Simulation summary

Crystal & Space group & System & Theory & Remark & Smallest-magnitude principal value of the ²⁷Al hyperfine tensor [MHz] & Aluminum-27 A-tensor principal value ranked second by magnitude [MHz] & Principal ²⁷Al hyperfine coupling of largest magnitude [MHz] \\
\hline
α-Al2O3 & R-3c & Nb on Al's site, charge +1, spin 1/2, about C1 symmetry, nucleus: Al with 6 O at 1.84 to 1.98 Å, 3.29 Å from the atom with the most spin & hybrid DFT (HSE06) & the isotropic part lacks core polarization & 18.6 & 19.0 & 22.9 \\
AlN & - & B–B complex (B$_\text{Al}$–B$_\text{Al}$), charge +1, spin 1/2, about C1 symmetry, nucleus: Al with 4 N at 1.85 to 1.96 Å, 1.96 Å from the atom with the most spin & hybrid DFT (HSE06) & the isotropic part lacks core polarization & -21.9 & -24.5 & -25.3 \\